DFT results

SiH₄ on Br/Mo(110) at an Br precoverage of 3.6 atoms/nm², A = 1.12 nm²
functional: r2SCAN+rVV10//rev-vdW-DF2
remark: the same calculation in rev-vdW-DF2 missed its lab check on clean surfaces; an adsorbed state may be short-lived; it may split as it lands
binding energy to the surface (negative if bound): -2.53 eV
change in adsorbate binding energy from the clean surface (positive = weakened, negative = strengthened): 0.26 eV

β-Si₃N₄ (space group P6₃/m), P_Si-P_Si pair, charge 0, atom: N with 1 P at 1.54 Å and 1 Si at 1.67 Å, 1.5 Å from the defect
functional: r2SCAN ΔSCF
remark: such values missed their lab check
N 1s XPS chemical shift vs. the equivalent site in the defect-free crystal: -1.19 eV
N 1s core-level shift with respect to the site-averaged pristine bulk value: -1.50 eV
initial-state contribution to the N 1s core-level shift relative to the same site in the perfect crystal: -1.14 eV
ΔE_B(N 1s) due to final-state effects (vs. the same site in the pristine host): -0.05 eV

the gas-phase reaction ZnCl2 + HF → ZnFCl + HCl
functional: transition-state theory on ωB97M-V//PBE0-D3(BJ)
remark: not checked against measurements; the saddle lies below the separated products; the barrier from the reactants' complex may be much higher
decadic logarithm of the rate per molecule (s⁻¹) at T = 200 °C with 100 Pa of the co-reactant: 0.2
decadic logarithm of the rate per molecule (s⁻¹) at T = 300 °C with 100 Pa of the co-reactant: 0.9
decadic logarithm of the rate per molecule (s⁻¹) at T = 400 °C with 100 Pa of the co-reactant: 1.4

Ga-Zn-O in the amorphous phase (Ga:Zn at. ratio 2:1), H atom (of a hydroxyl; nearest O at 1.005 and 1.63 Å; its O has Ga at 1.90 Å (which has 4 O), Zn at 1.99 Å (4 O), Zn at 2.19 Å (4 O)) at interstitial H (charge -1; as a hydroxyl; nearest metals Ga at 2.4 Å, Zn at 2.4 Å, Ga at 2.7 Å, Ga at 2.9 Å and Ga at 2.9 Å)
functional: LAK on r2SCAN geometries
remark: such values missed their lab check, which had only other elements; a learned potential made the glass; metals trap two of the electrons, and in HSE06 such forms are almost never as stable as charge +1; includes a lasting rearrangement of the glass
quadrupolar coupling C_Q(²H): 0.178 MHz
electric field gradient asymmetry parameter: 0.04

isolated H⁰–O⁰ atom pair, classical trajectories on the repulsive branch of the lowest potential curve found, at the stated c.m. energy
functional: scalar-relativistic CCSD(T)
remark: not checked against measurements
cross section for momentum transfer at an energy of 100 eV: 0.374 Å²
cross section for momentum transfer at an energy of 300 eV: 0.151 Å²
cross section for momentum transfer at an energy of 1000 eV: 0.0382 Å²

substitutional cerium at the Hf site in the 180° polarization domain wall lying on (010) in Pca2_1 Hf₀.₅Zr₀.₅O₂, Pbca-like wall with tetragonal mode reversed and polar layers in registry, layered cation order along c, q = 0, defect at (0, 0, 0) in the nonpolar parent cell, one defect per 53 Å² of wall, wall motion with O passing through the cation plane
functional: r2SCAN+rVV10
remark: not checked against measurements
energy barrier for the domain wall to step through the defect in the easier direction: 0.796 eV
domain-wall step barrier through the defect, harder direction: 0.853 eV
overall DW propagation barrier across the defect site (easier direction): 0.835 eV
E_a for domain-wall motion past the defect (overall, hard direction): 0.853 eV
E_b of the pristine domain wall (same wall area): 0.743 eV

amorphous HfO2 with 6.7 OH per nm², reaction O-H* + HfCp2Me2 → O-Hf(C5H5)Me2* + CpH (HfCp2Me2 = bis(cyclopentadienyl)dimethylhafnium) at a full inhibitor layer of butanethiol (bound by BuSH + OH* → C4H9S* + H2O; 3.3 per nm²), less one molecule per cell,, 1.19 nm² cell, gas at 10 Pa
functional: transition-state theory on optB88-vdW//r2SCAN+rVV10
remark: not checked against measurements; one patch of a glass that a learned potential made; with estimated vibrations
log10[k(250 °C)/s⁻¹] for the adsorbed precursor state reacting: 0.4

WSe₂–MoSe₂–WSe₂ trilayer slab with atomic planes in the sequence AbA BcB CaC from bottom to top, anion positions in capital letters, lowest plane first, strained to remove the lattice mismatch
functional: rev-vdW-DF2 with spin-orbit coupling
remark: not checked against measurements
layer 2 character of the conduction-band minimum (bottom layer = 1): 57 %
layer 3 character of the conduction-band minimum (bottom layer = 1): 14 %

CH₃C(N)CH₂O* dissociation to CH₃C(CH₂)N* + O* at the (111) surface of copper
functional: RPBE//rev-vdW-DF2
remark: not checked against measurements
ΔE_rxn (species adsorbed separately): 0.70 eV

CH₃C(O)CHCHCHCH on Rh(111)
functional: RPBE//rev-vdW-DF2
remark: the same calculation in rev-vdW-DF2 missed its lab check
formation energy (gas-phase references: CH₄, H₂O, H₂): 7.57 eV

diamond cubic Si (space group Fd-3m), B on Si's site next to N on Si's site, charge -1, spin 1/2, about C3v symmetry, nucleus: B with 3 Si at 2.01 Å, part of the defect and with the most spin
functional: PBEsol on HSE06 geometries
remark: sensitive to the k-mesh
isotropic ¹¹B hyperfine coupling constant: 24.5 MHz
b(¹¹B) (A∥ = a + 2b): 12.0 MHz
¹¹B nuclear quadrupole coupling eQV_zz/h: 2.87 MHz
local spin population from Voronoi analysis: 0.243 electrons

gaseous MoO(OSi(NH2)3)F3
functional: ωB97X-V
μ: 6.00 D

pristine (111) facet of Au, ordered monolayer of the carboxylic acid C13H26O2 (R-COOH → RCOO* + ½ H2, R = dodecyl), 5.49 molecules per square nanometre, with 2 in the computational cell
functional: rev-vdW-DF2
remark: this kind of calculation missed its lab check; without the herringbone reconstruction
film thickness from the topmost atom of the uncoated substrate to the topmost atom of the monolayer, ignoring hydrogen: 16.1 Å

formation of the SFBr⁺/F⁻ ion pair in electron collisions with free SF₂Br molecules
functional: r2SCAN-D4//ωB97X-D3(BJ)
remark: not checked against measurements
minimum energy thermochemically required for the reaction at 0 K: 8.44 eV

interstitial H near the interface of pseudomorphic Si₀.₅Ge₀.₅ on Si(001), 8.1 Å inside Si₀.₅Ge₀.₅ from interface 1, neighbours 1 Ge + 1 Si (charge +1) and 1 Si (charge -1)
functional: HSE
remark: one site in one model
total spin moment in charge state 0: 1 Bohr magnetons
shortest bond length of the H atom, to Si, charge state 0: 1.593 Å
partial charge of the hydrogen atom from intrinsic atomic orbitals, charge state 0: -0.09 e
largest Hirshfeld atomic magnetic moment, on Ge, in charge state 0: 0.20 Bohr magnetons

NH₂⁻ + Se(NH₂) fragmentation channel in DEA to gaseous Se(NH₂)₂
functional: B2GP-PLYP-D3(BJ)//ωB97X-D3(BJ)
remark: not checked against measurements
minimum energy thermochemically required for the reaction at 0 K: 1.59 eV

elementary step cyclo-CH(O)CHCHCHCH* → (Cp)* + O* over Ru(101̄5)
functional: RPBE//rev-vdW-DF2
remark: not checked against measurements
ΔE_rxn (species adsorbed separately): -1.39 eV

tetragonal P42/nmc Hf₀.₅Zr₀.₅O₂ co-doped with Ta on 3.12% of cation sites and N on 1.56% of anion sites, no applied stress, one SQS realization with cell contents Zr₁₆Hf₁₅TaO₆₃N
functional: GGA-PBEsol
remark: not checked against measurements
mean electronic dielectric constant: 5.47

gaseous TiClBr3, name: tribromochlorotitanium
functional: binary-encounter-Bethe (BEB) theory on Hartree-Fock orbitals with an ωB97M-V threshold
remark: not checked against measurements; Hartree-Fock's electronic state may differ from DFT's
σ_ion (total, electron impact, 12 eV): 0.235 Å²
σ_ion (total, electron impact, 15 eV): 2.30 Å²
σ_ion (total, electron impact, 20 eV): 6.84 Å²
σ_ion (total, electron impact, 30 eV): 12.2 Å²
σ_ion (total, electron impact, 50 eV): 16.2 Å²
σ_ion (total, electron impact, 70 eV): 16.8 Å²

beta-Ga₂O₃ (space group C2/m), La_Ga center, Ga(oct) site, charge state 0, [defect] = 1 × 10²⁰ cm⁻³, axes labelled so that b < c < a
functional: r2SCAN + T-matrix and Boltzmann transport
remark: this method missed its lab check
a-axis phonon thermal conductivity at 300 K: 9.92 W/(m K)
b-axis lattice thermal conductivity κ_lat at 300 K: 15.9 W/(m K)
lattice thermal conductivity perpendicular to the ab plane at 300 K: 12.2 W/(m K)

Si0.5Ge0.5(100)-(2×1), with one Cl on each dimer atom, after adsorbing 19.6 O per nm², reaction 1/2 O2(g) → O(surface), 1.23 nm² cell
functional: RPBE//r2SCAN+rVV10
remark: r2SCAN+rVV10 missed its lab check on metals; a rebuilt layer, which a real surface needn't reach; one random arrangement of the alloy
average reaction energy from zero to this coverage: -3.31 eV
mean energy of reaction for raising the coverage from 13.1 per nm² to this value: -3.31 eV

non-crystalline SiO₂ with 4.1 surface OH groups per square nanometer, reaction O-H* + Ru(cymene)(chd) → O-Ru(cymene)(chd·H)* (Ru(cymene)(chd) = (1,3-cyclohexadiene)(p-cymene)ruthenium) at a full inhibitor layer of bis(dimethylamino)dimethylsilane (bound by SiMe2(NMe2)2 + H* → SiC4H12N* + C2H7N; 2.1 per nm²), less one molecule per cell,, 10 Pa gas pressure, 1.45 nm² cell
functional: transition-state theory on optB88-vdW//r2SCAN+rVV10
remark: not checked against measurements; one patch of a glass that a learned potential made; the reference layer relaxed to a lower form; the slab has a lower form; with estimated vibrations
Arrhenius activation energy at 250 °C, relative to the adsorbed state: 0.82 eV
log10[k(250 °C)/s⁻¹] for the adsorbed precursor state reacting: 4.0
decadic logarithm of the reverse reaction rate constant, k in s⁻¹, at 250 °C: 11.3
log10(forward TOF / s⁻¹) at 250 °C, without the back reaction: 0.6

non-crystalline Al₂O₃ with 7.2 surface OH groups per square nanometer, reaction [C4H10O3P]* + Mo(cht)(CO)3 → [C4H10O3P]Mo(cht)(CO)2* + CO (Mo(cht)(CO)3 = tricarbonyl(cycloheptatriene)molybdenum) at a full inhibitor layer of butylphosphonic acid (bound by BuPO3H2 + OH* → PC4H10O3* + H2O; 5.4 per nm²), less one molecule per cell,, 10 Pa gas pressure, 1.11 nm² cell
functional: transition-state theory on rev-vdW-DF2//r2SCAN+rVV10
remark: not checked against measurements; an unconfirmed saddle; one patch of a glass that a learned potential made; the reference layer relaxed to a lower form; the separated products may be too high; the slab has a lower form; with estimated vibrations
log10 of net reaction events per site per second at 150 °C, disregarding competing reactions: -22.6
log10 of net reaction events per site per second at 250 °C, disregarding competing reactions: -18.5
log10 of net reaction events per site per second at 350 °C, disregarding competing reactions: -15.8

aqueous cleavage of the Si-O bond of Si(OH)-O at a bridgehead of the cage Si(OSiH2O)3SiH (a cluster model of SiO2) by acid hydrolysis with H3O⁺, microsolvated by 3 extra waters, 1 mol/L etchant, associative route
functional: LC-ωPBE-D3(BJ)/SMD//B3LYP-D4
remark: this method missed its lab check; probably too high, as the hydronium must stay beside the bond
relative Gibbs energy of the post-reaction complex (25 °C, separated reactants as zero): 48.0 kJ mol⁻¹